First-principles data

According to transition-state theory on HSE06-D3(BJ)//r2SCAN+rVV10, the ligand transfer F* + HCOOH → HCOO* + HF, which hands HCOO to a top Si atom (originally bonded to 3 O and 1 F) on amorphous SiO2 with 4.1 F per nm² (1.45 nm² cell) (remark: r2SCAN+rVV10 missed its lab check on barriers; one patch of a glass that a learned potential made; the surface is metastable, as it has a lower form) has a log10 of the reaction rate per free site (s⁻¹) from the gas at 1 Torr and 150 °C of -6.1, a log10 of the reaction rate per free site (s⁻¹) from the gas at 1 Torr and 250 °C of -4.8, a log10 of the reaction rate per free site (s⁻¹) from the gas at 1 Torr and 350 °C of -3.9, a log10 of the rate constant (s⁻¹) from the adsorbed state at 150 °C of -0.8, a log10 of the rate constant (s⁻¹) from the adsorbed state at 250 °C of 1.5 and a log10 of the rate constant (s⁻¹) from the adsorbed state at 350 °C of 3.1.